{"compound": "LiLa2CuO2S2", "space_group": "#115", "method": "r²SCAN", "unit cell dimension a [angstrom]": 3.999, "unit-cell edge length c [angstrom]": 8.561, "D_calc [g/cm³]": 5.392, "average nearest-neighbor distance ⟨d_NN⟩ [angstrom]": 2.385}
{"compound": "K4SiGeP4", "space_group": "#23", "system": "-2% uniaxial strain along [001]", "method": "r²SCAN", "unit cell dimension a [angstrom]": 6.218, "b lattice parameter [angstrom]": 6.932, "unit-cell edge length c [angstrom]": 12.76, "D_calc [g/cm³]": 2.302, "average nearest-neighbor distance ⟨d_NN⟩ [angstrom]": 2.683, "minimum distance from Ge to its nearest neighbors [angstrom]": 2.346}